freestanding (001)-oriented rutile SnO2 (P42/mnm) film 7 cation layers thick, unpassivated by r2SCAN+rVV10 (remark: not checked against measurements) -> surface stress component parallel to the 4.75 Å lattice vector (positive = tensile) 2.78 N/m, surface stress component perpendicular to the 4.75 Å axis (positive in tension) 2.78 N/m, surface shear stress magnitude along the 4.75 Å cell vector 4.19 N/m